Calculated properties

Task: estimate the r²SCAN+rVV10 with HSE06 band edges result for HfRu(110) [Pm-3m] on Sc2Te3(001) [Fddd] (remark: this method failed a lab check: a barrier's change between two metals on one substrate).
Answer: Schottky barrier Φ_n 0.158 eV and Schottky barrier Φ_p 0.170 eV

Task: estimate the r²SCAN+rVV10 result for RbDyO2(10-11) [R-3m] covered by Pt(100) [Fm-3m] (remark: this method failed a lab check: work of separation).
Answer: work of separation (WoS) 1.01 J/m2